Calculated properties

| compound | system | method | remark | result |
|---|---|---|---|---|
| Pd/m-HfO2(-111) (single adatom, clean surface) | - | r2SCAN+rVV10 | this method missed its lab check on barriers | hopping diffusion barrier E_hop along the lowest-barrier direction 0.632 eV |
| cubic diamond (C) | O–Sn defect pair (O_C–Sn_C), in its lowest form at each charge | DD-r2SCAN | - | algebraically smallest eigenvalue of Pij, the elastic dipole tensor, in the 0 charge state (positive if the crystal expands) 25.0 eV; second-largest principal component of the elastic dipole tensor for charge state 0 (positive if the defect expands the lattice) 50.3 eV; highest principal component of the elastic dipole tensor, P_max (charge state 0, positive for expansion of the host) 82.5 eV |
| Nb | vacancy-mediated vanadium diffusion on the Nb sublattice, path: the lowest for long-range travel | PBEsol | this method makes the host too soft in shear; an unconfirmed saddle; this method missed its lab check | rate of change of the diffusion barrier with equibiaxial tensile strain in the (110) plane, lowest value over orientations -64 meV/%; biaxial strain sensitivity of the activation energy for migration, (110) plane, tension positive, signed maximum over orientations 50 meV/%; dE_m/dε (uniaxial stress ∥ [100], tensile ε > 0) -4 meV/% |
| substitutional Ti on the Ta site 3.7 Å below the N-terminated ε-TaN(10-11) surface | - | BEEF-vdW on rescaled rev-vdW-DF2 geometries | the same calculation in rev-vdW-DF2 missed its lab check on pure metals | formation energy of substitutional Ti on the Ta site (referenced to the elemental solids) -1.03 eV |
| the gas-phase ligand exchange GeH3CH3 + Al(CH3)3 → GeH2(CH3)2 + AlH(CH3)2 | - | transition-state theory with Eckart tunneling on CCSD(T)//ωB97X-D3(BJ) | not checked against measurements; its basis overbinds saddles with such heavy atoms, so the barrier is probably too low | base-10 logarithm of the limiting high-pressure rate constant k∞ in cm³ molecule⁻¹ s⁻¹ at 100 °C -30.0; base-10 logarithm of the limiting high-pressure rate constant k∞ in cm³ molecule⁻¹ s⁻¹ at 200 °C -26.7; base-10 logarithm of the limiting high-pressure rate constant k∞ in cm³ molecule⁻¹ s⁻¹ at 300 °C -24.6; base-10 logarithm of the limiting high-pressure rate constant k∞ in cm³ molecule⁻¹ s⁻¹ at 400 °C -23.0 |
| O3 adsorbed on the (211) surface of rhodium precovered with 1.7 hfac per nm² | 1.78 nm² cell, hfac: hexafluoroacetylacetonate | rev-vdW-DF2 | this method missed its lab check on clean surfaces; it may split as it lands; the layer has a lower arrangement that the search missed; the search may have missed a lower arrangement of the layer | ΔE_ads (negative for stable adsorption) -3.02 eV |
| ethanol/Re(0001) adsorption system with a clean substrate surface | coverage 0.95 per nm², intact | r2SCAN+rVV10 | this method missed its lab check | binding energy to the surface (negative if bound) -0.99 eV |
| (100) germanium with a 2×1 dimer reconstruction and every dimer atom singly Br-terminated | etch step H(g) → H (on the site's neighbour Ge), with the surface's Ge-Ge parted (the first reaction of H• near the Ge-Ge back bond of (*Ge)2(*GeBr)GeBr), 1.28 nm² cell | HSE06-D3(BJ)//r2SCAN+rVV10 with a ωB97M-V cluster correction | r2SCAN+rVV10 missed its lab check on barriers; a lower path may exist; another bond may react more easily; semilocal DFT tends to lower or remove radicals' barriers; the saddle may be that of another motion | Ea (from the adsorbed state) 0.07 eV; energy of the transition state with respect to the infinitely separated reactants 0.04 eV; back-reaction barrier 1.09 eV; largest energy rise from any state to a later one on the reaction profile (overall barrier) 0.07 eV |